Calculations on CaAg10Zn2 [Fmmm, #69] with phonons alone in r²SCAN, at 300 K yield an electron λ_mfp (300 K, r2SCAN) of 15.5 nm.

With a photodiode's simulation (drift-diffusion, with HSE06's gap and carriers and r²SCAN's spectrum), we obtain for Tl2CeAg2S4 [C2/m] (remark: for evenly absorbed light, since the calculation absorbs none) a photodiode 3 dB bandwidth of 0.0487 GHz and a saturation photocurrent density of 21.7 A/cm².

With r²SCAN, we obtain for an Y2MgZn3(11-20) slab [P-3m1, #164] a surface formation energy of 1.18 J/m^2.

Calculations on Zr2Ni3 [Cmcm, #63] (spin-orbit: if heavy) with phonons alone in r²SCAN, at 300 K yield a ρ_ph(300 K) of 50.07 μΩ cm and an electron MFP at 300 K (r²SCAN, incl. SOC correction if any) of 3.8 nm. As measured, Zr2Ni3 (amorphous) has a resistivity of 175 μΩ cm.

Calculations on KLaTa2O7 [Amm2] with r²SCAN yield a magnetic moment of 0.00 μB per atom.

With r²SCAN+rVV10, we obtain for a Cs2HgTe(100) slab [Fm-3m, #225] a surface formation energy of 0.36 J/m^2.

Calculations on HgZn3S4 [Pmn2_1, #31] with r²SCAN yield a r2SCAN-BTE κ_l ∥ a at 300 K of 4.58 W/(m K), a lattice thermal cond. κ_latt ∥ b (T = 300 K, r2SCAN, Boltzmann eq.) of 3.72 W/(m K), a lattice thermal conductivity κ_L in the c direction at 300 K from the phonon BTE with the r2SCAN functional of 4.45 W/(m K), a mean free path above which phonons carry half of the heat at 300 K (Boltzmann transport, r²SCAN) of 126.6 nm, an isotopically pure average lattice thermal conductivity at 300 K (r2SCAN, BTE) of 4.34 W/(m K) and a four-phonon contribution to the total scattering rate of heat-carrying phonons at 300 K (BTE, r2SCAN) of 20.4 %.

With r²SCAN, we obtain for InAlP2 [P-4m2, #115] a r2SCAN-BTE κ_l ∥ a at 300 K of 42.01 W/(m K), a lattice thermal cond. κ_latt ∥ b (T = 300 K, r2SCAN, Boltzmann eq.) of 42.01 W/(m K), a lattice thermal conductivity κ_L in the c direction at 300 K from the phonon BTE with the r2SCAN functional of 28.47 W/(m K), a mean free path above which phonons carry half of the heat at 300 K (Boltzmann transport, r²SCAN) of 295.2 nm, an isotopically pure average lattice thermal conductivity at 300 K (r2SCAN, BTE) of 37.60 W/(m K) and a four-phonon contribution to the total scattering rate of heat-carrying phonons at 300 K (BTE, r2SCAN) of 7.6 %.

Calculations on La2I3Cl3 [Cm, #8] with r²SCAN yield a calculated band gap of 2.72 eV.

Calculations on RbMn2Se4 [P2/m, #10] with r²SCAN yield a density ρ of 4.38 g/cm³, an energy above the convex hull of competing phases of 35 meV per atom, an atomization energy per atom of 3.36 eV/atom and a DOS(E_F) of 0.54 per eV per atom.

With r²SCAN+U with independent particles and r²SCAN+U's gap, where absorption reaches 1 per μm, we obtain for Mn3WO6 [R-3, #148] (remark: by direct transitions alone, 0.24 eV above the indirect gap) an optical absorption edge taken at α = 1 μm⁻¹ of 2.10 eV.

With r²SCAN, we obtain for TiPt2Cu [I4/mmm, #139] a density ρ of 14.63 g/cm³, an energy above the convex hull of competing phases of -80 meV per atom, an atomization energy per atom of 5.81 eV/atom and a DOS(E_F) of 0.43 per eV per atom.